Calculated properties

Crystal, Case, Functional, Remark, Total energy minus that of the bulk rutile (P42/mnm) phase [meV per cation], Energy of the parent bulk crystal relative to bulk rutile (P42/mnm) [meV per cation]
freestanding anatase (I41/amd) TiO2 (110) slab with 4 cation layers, uncovered surfaces, LDA on r2SCAN+rVV10 geometries, not checked against measurements; these methods wrongly put other TiO2 phases below rutile, 966.6, -35.8